DFT results

compound; symmetry; theory; result
SnPb₂BaBr₈; P2/m; r²SCAN+rVV10; "nearest neighbours (Sn–Br) 2.95 Å; nearest neighbours (Pb–Br) 3.01 Å; nearest neighbours (Ba–Br) 3.19 Å"
Bi₁₂O₁₆F₅; P1̄; HSE06; "calculated least direct gap 1.38 eV; calculated band gap with spin-orbit coupling 1.09 eV"
VFeNaS₃; P2₁/m; r²SCAN; "hole mass (along b) 1.1 m_e; hole mass (along a) 2.4 m_e"
Y3Co2Ge7; Cmmm; r²SCAN; "mean Bader basin volume (Y) 15.3 Å³; mean Bader basin volume (Co) 14.1 Å³; mean Bader basin volume (Ge) 20.5 Å³"
CaYIn2; P4/mmm; r²SCAN; formation energy -0.59 eV/atom
VO₂; I4/m; r²SCAN+U; site moments (V) 0.80 μB
AlMgLa₂; Fm3̄m; r²SCAN; "interband ε2 (3 eV) 11; interband ε2 (5 eV) 3.8"
Hf2Co2Pd; P4/mbm; r²SCAN; "nearest neighbours (Co–Co) 2.34 Å; nearest neighbours (Hf–Co) 2.56 Å; nearest neighbours (Co–Pd) 2.78 Å"
Pb₂O₂H₂BrCl; Cm; r²SCAN shifted to the HSE06 gap with spin–orbit coupling; "refractive index at long wavelengths 2.15; electronic permittivity 4.64; refractive index at 589 nm 2.26; birefringence at long wavelengths 0.227; birefringence at 589 nm 0.293; Abbe number 14"
BiLa₄Se₂S; Imma; r²SCAN+rVV10; mean interband ε2 from 800 to 2500 nm 13
Cu₂NpGe₂; I4/mmm; r²SCAN; states at the Fermi level 0.26 per eV per atom
IrCuSiS₄; Imma; r²SCAN shifted to the HSE06 gap; "calculated onset above band gap 0.12 eV; onset of direct absorption at 10 per μm 2.68 eV; direct absorption at 589 nm 0.48 per μm; efficiency of an ideal solar cell 0.5 μm thick by direct absorption 18.5 %"